DFT results

Within r2SCAN+rVV10, Cs4V2S7 (C2/m) is found to have a formation energy relative to the convex hull of 41 meV per atom, a crystal binding energy relative to isolated atoms of 3.97 eV atom⁻¹ and a D_calc of 3.33 g/cc.
Within HSE, Ca2YPaO6 (R3) is found to have a theoretical smallest direct gap of 5.50 eV, a theoretical energy gap including spin-orbit interaction of 5.21 eV and a theoretical minimum direct band gap with spin-orbit coupling of 5.28 eV.
Ca5ZnIn4 (P4/mmm) was studied in r²SCAN, where its heat of formation equals -0.51 eV atom⁻¹.
Within r2SCAN+rVV10, C16H16ClNO2 (P-1) is found to have a valence-band hole effective mass at an angle of 20° to the reciprocal axis a* of 4.8 m0, a hole mass along an axis tilted 5° from [101] of 6.8 m0 and a hole effective mass at 5° from the b axis of 18 m0.
Within r²SCAN, SrCr2As2 (I4/mmm) is found to have a 3d-projected electron count per Cr site in the occupied bands of 5.0, an occupied Cr 3d band centre relative to EF of -1.93 eV, a 4s-projected electron count per As site in the occupied bands of 1.7, an occupied As 4s band centre relative to EF of -11.20 eV, a 4p-projected electron count per As site in the occupied bands of 4.2 and an occupied As 4p band centre relative to EF of -3.21 eV.
PrPtSb (P6_3mc) was studied in r²SCAN, where its mean Bader basin volume V_Bader of Pr equals 20.8 Å³, its mean Bader basin volume V_Bader of Pt equals 27.1 Å³ and its mean Bader basin volume V_Bader of Sb equals 26.7 Å³.
Within r²SCAN, YZr8 (I4/mmm) is found to have an yttrium 4d density of states at the Fermi energy per eV per yttrium atom of 1.33 and a zirconium 4d density of states at the Fermi energy per eV per zirconium atom of 1.36.
PbCd2MnCl8 (P2/m) was studied in r2SCAN+U+rVV10, where its effective mass of electrons equals 0.73 m0.